Compound	Space group	Theory	Result
GeIrSc$_{2}$	P2$_{1}$/m, no. 11	DFT-r2SCAN	resistivity × MFP, worst axis 47.0 ×10⁻¹⁶ Ω m²
CaPdGa3	Cmcm	DFT-r2SCAN	resistivity × MFP, worst axis 25.0 ×10⁻¹⁶ Ω m²
Ir$_{3}$Mg$_{13}$	R-3c, no. 167	DFT-r2SCAN	resistivity × MFP, worst axis 22.2 ×10⁻¹⁶ Ω m²
Cu$_{4}$Rh$_{2}$Sr	I4/mmm, no. 139	DFT-r2SCAN	resistivity × MFP, worst axis 14.3 ×10⁻¹⁶ Ω m²; current spin polarisation P 10 %
As$_{4}$Hf$_{3}$Ni$_{3}$Pd	Pm, no. 6	DFT-r2SCAN	resistivity × MFP, worst axis 237 ×10⁻¹⁶ Ω m²
Ga$_{3}$La$_{3}$Pd$_{2}$	P-62m, no. 189	DFT-r2SCAN	resistivity × MFP, worst axis 24.8 ×10⁻¹⁶ Ω m²
GeMg$_{2}$SnSr	I4mm, no. 107	DFT-r2SCAN	resistivity × MFP, worst axis 38.9 ×10⁻¹⁶ Ω m²
dhcp La	P63/mmc	DFT-r2SCAN	resistivity × MFP, worst axis 13.8 ×10⁻¹⁶ Ω m²
Sc$_{3}$Y	P6$_{3}$/mmc, no. 194	DFT-r2SCAN	resistivity × MFP, worst axis 33.0 ×10⁻¹⁶ Ω m²; current spin polarisation P 2 %
GaPt$_{8}$Si$_{2}$	C2/m, no. 12	DFT-r2SCAN	resistivity × MFP, worst axis 10.8 ×10⁻¹⁶ Ω m²
SrLa2Mg9	R-3m	DFT-r2SCAN	resistivity × MFP, worst axis 21.2 ×10⁻¹⁶ Ω m²
BaNiSb$_{2}$	Fmm2, no. 42	r2SCAN+rVV10	resistivity × MFP, worst axis 130 ×10⁻¹⁶ Ω m²
BPdPt$_{2}$	Imma, no. 74	DFT-r2SCAN	resistivity × MFP, worst axis 13.8 ×10⁻¹⁶ Ω m²
Ni$_{2}$Sc$_{3}$Zn	P4/mmm, no. 123	DFT-r2SCAN	resistivity × MFP, worst axis 20.1 ×10⁻¹⁶ Ω m²
CeCoGe	P4/nmm, no. 129	DFT-r2SCAN	resistivity × MFP, worst axis 26.6 ×10⁻¹⁶ Ω m²; current spin polarisation P 26 %
Sr2AgAu2	Immm	DFT-r2SCAN	resistivity × MFP, worst axis 28.6 ×10⁻¹⁶ Ω m²